Simulation summary

SnGeSi2O8 (space group P1), +1% biaxial strain in the (001) plane, other dimensions held
functional: PBE
mean distance to the nearest neighbour: 1.691 Å
shortest distance from Sn to its first shell of neighbours: 1.954 Å
longest distance from Sn to its first shell of neighbours: 1.975 Å